Calculated properties

With r²SCAN0, we obtain for Ti2PdPtGe2 (space group P-4m2) a ΔE_mix vs. F-43m TiPtGe and F-43m TiPdGe of 1.824 meV/atom.